- LaAu2Ga2 [I4/mmm], 197Au Mössbauer spectroscopy: r2SCAN quadrupole splitting ΔE_Q of Au -0.42 mm/s, EFG V_zz (Au) -3.93 ×10²¹ V/m², η of the EFG at Au 0.00
- AuIrTe2 [R-3m], 197Au Mössbauer spectroscopy: r²SCAN+rVV10 quadrupole splitting ΔE_Q of Au -4.72 mm/s, EFG V_zz (Au) -44.5 ×10²¹ V/m², η of the EFG at Au 0.00
- Pd4Au4In [I4/mmm], 197Au Mössbauer spectroscopy: r2SCAN quadrupole splitting ΔE_Q of Au 0.63 mm/s, EFG V_zz (Au) 5.97 ×10²¹ V/m², η of the EFG at Au 0.04
- TiIrAl [P63/mmc], 193Ir Mössbauer spectrum: r2SCAN quadrupole splitting ΔE_Q of Ir 3.78 mm/s, EFG V_zz (Ir) 24.5 ×10²¹ V/m², η of the EFG at Ir 0.00
- La3Mg3Pt2Au [P-62m], 197Au Mössbauer spectroscopy: r2SCAN quadrupole splitting ΔE_Q of Au 0.63 mm/s, EFG V_zz (Au) 5.90 ×10²¹ V/m², η of the EFG at Au 0.00
- Ba5Pt2Au2 [Cmce], 197Au Mössbauer spectroscopy: r2SCAN quadrupole splitting ΔE_Q of Au -0.81 mm/s, EFG V_zz (Au) -7.52 ×10²¹ V/m², η of the EFG at Au 0.27
- PtAgAu2Sn6 [P2_1/c], 197Au Mössbauer spectroscopy: r2SCAN quadrupole splitting ΔE_Q of Au 1.64 mm/s, EFG V_zz (Au) 14.6 ×10²¹ V/m², η of the EFG at Au 0.62
- Ir2PdGa3 [P4/mmm], 193Ir Mössbauer spectrum: r2SCAN quadrupole splitting ΔE_Q of Ir 2.00 mm/s, EFG V_zz (Ir) 12.9 ×10²¹ V/m², η of the EFG at Ir 0.00
- Sc5Au3 [P6_3/mcm], 197Au Mössbauer spectroscopy: r2SCAN quadrupole splitting ΔE_Q of Au 1.64 mm/s, EFG V_zz (Au) 14.8 ×10²¹ V/m², η of the EFG at Au 0.55
- Ca8NiAu2 [C2/m], 197Au Mössbauer spectroscopy: r2SCAN quadrupole splitting ΔE_Q of Au 1.29 mm/s, EFG V_zz (Au) 12.2 ×10²¹ V/m², η of the EFG at Au 0.15
- Y2Rh3IrSi4 [P-4m2], 193Ir Mössbauer spectroscopy: r2SCAN quadrupole splitting ΔE_Q of Ir -0.39 mm/s, EFG V_zz (Ir) -2.54 ×10²¹ V/m², η of the EFG at Ir 0.00
- AuGe12Si16P3 [P1], 197Au Mössbauer spectroscopy: r2SCAN quadrupole splitting ΔE_Q of Au -1.34 mm/s, EFG V_zz (Au) -12.4 ×10²¹ V/m², η of the EFG at Au 0.31
- TiCuAu [I4mm], 197Au Mössbauer spectroscopy: r2SCAN quadrupole splitting ΔE_Q of Au -1.11 mm/s, EFG V_zz (Au) -10.4 ×10²¹ V/m², η of the EFG at Au 0.00
- Mg4Rh5Ir [P4/mmm], 193Ir Mössbauer spectrum: r2SCAN quadrupole splitting ΔE_Q of Ir -1.97 mm/s, EFG V_zz (Ir) -12.8 ×10²¹ V/m², η of the EFG at Ir 0.00
- Cr4Rh5Ir4 [I4/m], 193Ir Mössbauer spectroscopy: r2SCAN quadrupole splitting ΔE_Q of Ir 0.28 mm/s, EFG V_zz (Ir) 1.76 ×10²¹ V/m², η of the EFG at Ir 0.48
- FeCo2Ir [P4/mmm], 193Ir Mössbauer spectroscopy: r2SCAN quadrupole splitting ΔE_Q of Ir -0.08 mm/s, EFG V_zz (Ir) -0.54 ×10²¹ V/m², η of the EFG at Ir 0.00
- Co4Ir [I4/m], 193Ir Mössbauer spectroscopy: r2SCAN quadrupole splitting ΔE_Q of Ir 0.22 mm/s, EFG V_zz (Ir) 1.42 ×10²¹ V/m², η of the EFG at Ir 0.00
- LaAuGa3 [Cmcm], 197Au Mössbauer spectroscopy: r2SCAN quadrupole splitting ΔE_Q of Au 0.29 mm/s, EFG V_zz (Au) 2.58 ×10²¹ V/m², η of the EFG at Au 0.66
- Y2CoAuAl4 [Amm2], 197Au Mössbauer spectroscopy: r2SCAN quadrupole splitting ΔE_Q of Au 1.66 mm/s, EFG V_zz (Au) 15.4 ×10²¹ V/m², η of the EFG at Au 0.30
- Pd2AuBi2 [P4/mbm], 197Au Mössbauer spectroscopy: r2SCAN quadrupole splitting ΔE_Q of Au 1.99 mm/s, EFG V_zz (Au) 18.8 ×10²¹ V/m², η of the EFG at Au 0.00
- Pd6AuIn [P-6m2], 197Au Mössbauer spectroscopy: r2SCAN quadrupole splitting ΔE_Q of Au -0.09 mm/s
- ordered AuIn0.5Al1.5 [P-4m2], 197Au Mössbauer spectroscopy: r2SCAN quadrupole splitting ΔE_Q of Au 0.25 mm/s, EFG V_zz (Au) 2.05 ×10²¹ V/m², η of the EFG at Au 0.92
- Cu2AuZn2 [C2/m], 197Au Mössbauer spectroscopy: r2SCAN quadrupole splitting ΔE_Q of Au -1.31 mm/s, EFG V_zz (Au) -12.2 ×10²¹ V/m², η of the EFG at Au 0.21
- BaAu4Ge12 [Im-3], 197Au Mössbauer spectroscopy: r2SCAN quadrupole splitting ΔE_Q of Au 1.12 mm/s, EFG V_zz (Au) 10.5 ×10²¹ V/m², η of the EFG at Au 0.00
- Ag3AuS2 [I4_132], 197Au Mössbauer spectroscopy: r2SCAN quadrupole splitting ΔE_Q of Au -4.88 mm/s, EFG V_zz (Au) -46.0 ×10²¹ V/m², η of the EFG at Au 0.00
- Cs3AuSe2 [R-3c], 197Au Mössbauer spectroscopy: r²SCAN+rVV10 quadrupole splitting ΔE_Q of Au -5.71 mm/s, EFG V_zz (Au) -53.8 ×10²¹ V/m², η of the EFG at Au 0.00
- Sc2IrIn [P4/mmm], 193Ir Mössbauer spectroscopy: r2SCAN quadrupole splitting ΔE_Q of Ir 1.24 mm/s, EFG V_zz (Ir) 8.05 ×10²¹ V/m², η of the EFG at Ir 0.00
- LaPdAu [P-62m], 197Au Mössbauer spectroscopy: r2SCAN quadrupole splitting ΔE_Q of Au 1.74 mm/s, EFG V_zz (Au) 14.6 ×10²¹ V/m², η of the EFG at Au 0.89
- MnIr2Te6 [C2/m], 193Ir Mössbauer spectrum: r2SCAN quadrupole splitting ΔE_Q of Ir 1.43 mm/s, EFG V_zz (Ir) 8.07 ×10²¹ V/m², η of the EFG at Ir 0.98
- Co2AuSi4 [R-3m], 197Au Mössbauer spectroscopy: r2SCAN quadrupole splitting ΔE_Q of Au -4.56 mm/s, EFG V_zz (Au) -43.0 ×10²¹ V/m², η of the EFG at Au 0.00
- YbAu2 [I4/mmm], 197Au Mössbauer spectroscopy: r2SCAN quadrupole splitting ΔE_Q of Au -1.04 mm/s, EFG V_zz (Au) -9.77 ×10²¹ V/m², η of the EFG at Au 0.01
- Sr2FeAuO6 [C2/m], 197Au Mössbauer spectroscopy: r2SCAN quadrupole splitting ΔE_Q of Au -0.16 mm/s, EFG V_zz (Au) -1.40 ×10²¹ V/m², η of the EFG at Au 0.57